Simulation summary

We ran PBE+D3(BJ) on a neutral native Cs interstitial (Cs(i)) in Cl6 Cs2 Ge1 Hg1 (space group Amm2, #38) (30-atom supercell) and found that its electronic density of states near the Fermi level (within about 0.4 eV) is 0.054 states/eV per atom.
When an Y substitutional on Sc (Y(Sc)) in Al1 Sc3 (space group P63/mmc, #194) (Y doping level: 5.56%) is calculated with LDA, the electronic density of states near the Fermi level (within about 0.4 eV) is 1.359 states/eV per atom.
We ran PBEsol on an Y substitutional on Ca (Y(Ca)) in calcium disilicide (space group C2/m, #12) (1 out of 12) and found that its electronic density of states near the Fermi level (within about 0.4 eV) is 0.309 states/eV per atom.
We ran PBE on a Mn substitutional on Ti (Mn(Ti)) in N3 Nb1 Ti1 Zr1 (space group I4mm, #107) (1 out of 5) (remark: doubtful) and found that its electronic density of states near the Fermi level (within about 0.4 eV) is 0.434 states/eV per atom.
When a N substitutional on C (N(C)) in C3 Ge1 Si4 (space group P-43m, #215) (N doping level: 16.7%) is calculated with PBE, the electronic density of states near the Fermi level (within about 0.4 eV) is 0.077 states/eV per atom.
We ran WC on the neutral N vacancy (V(N)) (site 2 of 2) in N1 Nb1 Ta1 (space group P31m, #157) (27-atom supercell) and found that its electronic density of states near the Fermi level (within about 0.4 eV) is 0.468 states/eV per atom.
When Cr1 V1 (space group Pm-3m, #221) is calculated with vdW-DF-cx, the electronic density of states near the Fermi level (within about 0.4 eV) is 0.882 states/eV per atom.
We ran TPSS on Pt4GeSi3 (space group P21/m) and found that its electronic density of states near the Fermi level (within about 0.4 eV) is 0.263 states/eV per atom.
We ran TPSS on Ba1 Co1 Ni1 O5 Sr1 (space group Pmmm, #47) and found that its electronic density of states near the Fermi level (within about 0.4 eV) is 0.639 states/eV per atom, its spin polarization near the Fermi level is -77.30 % and its largest atomic spin magnetic moment is 2.417 μ_B.
When a Ga substitutional on Ge (Ga(Ge)) (site 2 of 5) in C4 Ge5 Si3 (space group Pm, #6) (Ga doping level: 20%) is calculated with PBE, the electronic density of states near the Fermi level (within about 0.4 eV) is 0.099 states/eV per atom.
We ran r²SCAN+SOC on Al1 Si2 Y2 (space group C2/m, #12) and found that its electronic density of states near the Fermi level (within about 0.4 eV) is 0.396 states/eV per atom.
We ran r2SCAN on C6 Hf1 N2 Zr7 (space group C2/m, #12) and found that its electronic density of states near the Fermi level (within about 0.4 eV) is 0.175 states/eV per atom and its enthalpy of mixing ΔH_mix from the C2/m end members HfZr7N8 and HfZr7C8 is -51.97 meV/atom.
We ran PBE on MoCoAl10 (space group R-3) and found that its electronic density of states near the Fermi level (within about 0.4 eV) is 0.451 states/eV per atom.
We ran PBEsol on a neutral native N interstitial (N(i)) in Mo7 N8 W1 (space group Pmm2, #25) (32-atom supercell) and found that its electronic density of states near the Fermi level (within about 0.4 eV) is 0.373 states/eV per atom.
When a Br substitutional on Te (Br(Te)) in NiAs-type chromium monotelluride (Br doping level: 16.7%) is calculated with LDA (VWN), the electronic density of states near the Fermi level (within about 0.4 eV) is 0.588 states/eV per atom, the spin polarization near the Fermi level is 52.33 %, the total spin magnetic moment of the cell is 24.46 μ_B and the largest atomic spin magnetic moment is 3.780 μ_B.
We ran revTPSS on an O substitutional on N (O(N)) in Br1 N1 Na2 (space group P-6m2, #187) (1 out of 8) and found that its electronic density of states near the Fermi level (within about 0.4 eV) is 0.313 states/eV per atom.